First-principles data

* monoclinic zirconia (P21/c, no. 14), fluorine at an interstitial site (F_i), net spin 1 μB at charge 0 and 0 μB at charge -1, in a metastable form at charge -1: HISS (remark: such barriers missed their lab check, and real ones can be far lower) classical electron-capture energy barrier from the crossing of the configuration-coordinate curves, initial charge 0 0.45 eV, Marcus barrier for electron capture in charge state 0 0.57 eV
* amorphous InGaZnO4, O atom (bonded to 2 In, 1 Ga and 1 Zn at 1.98 to 2.23 Å), defect-free, quenched sample 6: r2SCAN with semicore states (remark: such values missed their lab check; a learned potential made the glass) C_Q(¹⁷O) -3.03 MHz